First-principles data

amorphous Ga2O3, Ga atom (bonded to 5 O at 1.86 to 2.10 Å), non-defective cell, melt-quench realization 6 by HSE06 on r2SCAN geometries (remark: such values missed their lab check; a learned potential made the glass) => quadrupole interaction constant C_Q of the ⁷¹Ga nucleus -17.9 MHz
a-Ga-Zn-O (cation ratio Ga:Zn = 5:1), Ga atom (bonded to 5 O; 3.00 Å from the defect) at interstitial H (charge -1; as H on metal; nearest metals Ga at 1.7 Å, Zn at 1.7 Å, Ga at 3.0 Å, Ga at 3.1 Å and Ga at 3.2 Å) by LAK on r2SCAN geometries (remark: such values missed their lab check; a learned potential made the glass; usually not the lowest form at this charge; includes a lasting rearrangement of the glass) => quadrupole interaction constant C_Q of the ⁷¹Ga nucleus -17.7 MHz
a-In-Ga-O (cation ratio In:Ga = 1:5), Ga atom (bonded to 4 O at 1.80 to 1.89 Å), non-defective cell, melt-quench realization 3 by r²SCAN (remark: such values missed their lab check; a learned potential made the glass) => quadrupole interaction constant C_Q of the ⁷¹Ga nucleus 17.6 MHz, ηQ 0.75
amorphous indium gallium zinc oxide with an atomic ratio of In:Ga:Zn = 1:4:1, Ga atom (bonded to 4 O at 1.80 to 1.94 Å), non-defective cell, melt-quench realization 7 by r²SCAN (remark: such values missed their lab check; a learned potential made the glass) => quadrupole interaction constant C_Q of the ⁷¹Ga nucleus -24.1 MHz, ηQ 0.35
a-Ga-Zn-O (cation ratio Ga:Zn = 1:1), Ga atom (bonded to 4 O; 3.02 Å from the defect) at interstitial H (charge +1; as a hydroxyl; nearest metals Ga at 2.4 Å, Zn at 2.4 Å, Ga at 3.0 Å, Zn at 3.1 Å and Zn at 3.5 Å) by LAK on r2SCAN geometries (remark: such values missed their lab check; a learned potential made the glass; the sign means little, as η is near 1) => quadrupole interaction constant C_Q of the ⁷¹Ga nucleus -11.9 MHz